Calculated properties

According to HSE06, triclinic Si4AsN3O2 in P1, triclinic has an average distance between As and its 3 nearest neighbours of 2.240 Å. At the rev-vdW-DF2 level, monoclinic Te6AsP7 in Pm, monoclinic shows an average distance between As and its 3 nearest neighbours of 2.592 Å and an average distance between P and its 3 nearest neighbours of 2.591 Å. At the r2SCAN level, monoclinic Ni2BiSbAsP in P21, monoclinic shows an average distance between As and its 3 nearest neighbours of 2.384 Å and an average distance between P and its 3 nearest neighbours of 2.357 Å. At the r2SCAN level, orthorhombic BaSrAu2AsP in C2221, orthorhombic shows an average distance between As and its 3 nearest neighbours of 2.579 Å. At the r2SCAN+D3(BJ) level, monoclinic As7P5Te12 in Cm, monoclinic shows an average distance between As and its 3 nearest neighbours of 2.687 Å and an average distance between P and its 3 nearest neighbours of 2.641 Å. At the r2SCAN level, triclinic Al6B2N2As5P in P1, triclinic shows an average distance between As and its 3 nearest neighbours of 2.313 Å.